r²SCAN predicts that the (103) surface of tetragonal YMn2B2C (I4/mmm) has an electron work function of 3.4 eV.
r²SCAN gives the (100) surface of Ca3AlAs3 (Pnma) a surface energy γ of 0.5 J m⁻².